Computed values

* AlPSSe3 (P1): HSE06 (remark: doubtful) direction-averaged hole mass mh (harmonic mean) 0.848 m₀
* Al7GaC2O8 (Cm): r2SCAN+D4 (remark: doubtful) direction-averaged hole mass mh (harmonic mean) 5.926 m₀
* Sr5Bi2O2 (P4/mmm): mBEEF direction-averaged hole mass mh (harmonic mean) 0.226 m₀
* LiTaN2 (I-42d, No. 122): MN12-L direction-averaged hole mass mh (harmonic mean) 1.487 m₀
* CdAg2TiS4 (I-4): r²SCAN direction-averaged hole mass mh (harmonic mean) 0.972 m₀
* NaSrAlH6 (F-43m, No. 216): r2SCAN+D4 direction-averaged hole mass mh (harmonic mean) 0.641 m₀
* ZnCdTi4O10 (Amm2, No. 38): GFN1-xTB (tight binding) (remark: doubtful) direction-averaged hole mass mh (harmonic mean) 2.253 m₀
* BaSrMgAs2 (Cmc2_1, No. 36): TASK direction-averaged hole mass mh (harmonic mean) 0.651 m₀
* AuGeP (R3m, No. 160): HSE06 (remark: doubtful) direction-averaged hole mass mh (harmonic mean) 0.238 m₀
* CsIBr2 (R-3m, No. 166): AM05 direction-averaged hole mass mh (harmonic mean) 1.303 m₀, Hill-averaged shear modulus GH 5.28 GPa, isotropic Young's modulus in the Voigt–Reuss–Hill (VRH) scheme 13.75 GPa, elastic modulus C11 22.33 GPa, elastic modulus C12 9.52 GPa
* Na3Sr3P2Sb (P-62m, No. 189): mBEEF direction-averaged hole mass mh (harmonic mean) 0.469 m₀
* In4Al3P6As (R3m, No. 160): r2SCAN+D3(BJ)-ATM direction-averaged hole mass mh (harmonic mean) 0.298 m₀
* Li2AgPO4 (I-42m, No. 121): GGA-PBEsol (remark: doubtful) direction-averaged hole mass mh (harmonic mean) 1.543 m₀
* Y2InTaO7 (Ama2, No. 40): LDA direction-averaged hole mass mh (harmonic mean) 2.178 m₀
* Al3AsSb2 (Imm2, No. 44): GGA-PBEsol direction-averaged hole mass mh (harmonic mean) 0.194 m₀, Hill-averaged shear modulus GH 31.84 GPa, isotropic Young's modulus in the Voigt–Reuss–Hill (VRH) scheme 80.94 GPa, polycrystalline Poisson's ratio ν (Hill average) 0.271, HV (empirical estimate) 4.808 GPa
* AlNbO4 (P21/c): GGA-PBEsol direction-averaged hole mass mh (harmonic mean) 3.232 m₀, Hill-averaged shear modulus GH 113.5 GPa, isotropic Young's modulus in the Voigt–Reuss–Hill (VRH) scheme 289.8 GPa, polycrystalline Poisson's ratio ν (Hill average) 0.277, longitudinal sound velocity vl (polycrystalline) 8.649 km s⁻¹
* Sr3AsBr3 (Pm-3m, No. 221): TASK direction-averaged hole mass mh (harmonic mean) 0.513 m₀
* HfZr2S4Se2 (P-3m1): optB88-vdW direction-averaged hole mass mh (harmonic mean) 0.311 m₀, Hill-averaged shear modulus GH 26.04 GPa, isotropic Young's modulus in the Voigt–Reuss–Hill (VRH) scheme 63.95 GPa, elastic modulus C11 134.3 GPa, elastic modulus C12 27.75 GPa
* ZnAl2SnP4 (I-42m, No. 121): r²SCAN direction-averaged hole mass mh (harmonic mean) 0.281 m₀
* RbLiSeO4 (F-43m): WC (remark: doubtful) direction-averaged hole mass mh (harmonic mean) 2.422 m₀
* K5AuAs2 (R-3m, No. 166): r²SCAN (remark: doubtful) direction-averaged hole mass mh (harmonic mean) 2.817 m₀
* La2ScInO6 (R-3, No. 148): GGA-PBEsol direction-averaged hole mass mh (harmonic mean) 1.282 m₀
* KMg4PAs2 (P4/mmm, No. 123): optPBE-vdW direction-averaged hole mass mh (harmonic mean) 0.639 m₀, Hill-averaged shear modulus GH 12.33 GPa, isotropic Young's modulus in the Voigt–Reuss–Hill (VRH) scheme 32.47 GPa, elastic modulus C11 85.53 GPa, elastic modulus C12 13.65 GPa
* AgAlSiTe4 (I-4): GGA-PBEsol direction-averaged hole mass mh (harmonic mean) 0.251 m₀, Hill-averaged shear modulus GH 19.28 GPa, isotropic Young's modulus in the Voigt–Reuss–Hill (VRH) scheme 48.61 GPa, elastic modulus C11 49.41 GPa, elastic modulus C12 23.28 GPa
* Cs2Mg2PSb (P4mm, No. 99): TPSS direction-averaged hole mass mh (harmonic mean) 0.615 m₀
* AlGa3GeAs2Se (Cm, No. 8): r²SCAN direction-averaged hole mass mh (harmonic mean) 0.202 m₀, ω_max(Γ) of the simulation cell 374.2 cm⁻¹, ΔE_mix vs. I-42m Ga4GeAs2Se and I-42m Al4GeAs2Se 0.502 meV per atom
* BaSr2NiSi2O8 (P-3m1, No. 164): PBEsol+U+SOC (remark: doubtful) direction-averaged hole mass mh (harmonic mean) 2.219 m₀
* KAg2PSe4 (I-42m, No. 121): r²SCAN direction-averaged hole mass mh (harmonic mean) 0.478 m₀
* K2CaI4 (C2/m, No. 12): r²SCAN (remark: doubtful) direction-averaged hole mass mh (harmonic mean) 1.079 m₀
* K4Rb2Au4BrCl (I-4m2, No. 119): r2SCAN+D4 direction-averaged hole mass mh (harmonic mean) 0.291 m₀
* IrSnSe (P2_1/c, No. 14): GGA-PBEsol direction-averaged hole mass mh (harmonic mean) 0.322 m₀, Hill-averaged shear modulus GH 76.92 GPa, isotropic Young's modulus in the Voigt–Reuss–Hill (VRH) scheme 193.9 GPa, polycrystalline Poisson's ratio ν (Hill average) 0.260, longitudinal sound velocity vl (polycrystalline) 4.693 km s⁻¹
* In3NbO4 (Imm2): LDA (remark: doubtful) direction-averaged hole mass mh (harmonic mean) 0.744 m₀